HSE06 run on Li3AgCd2Ge2Se6Te2 (P1, triclinic) finished: energy of mixing from Li2CdGeSe3Te and Ag2CdGeSe3Te in the Cm structure = -0.215 meV/atom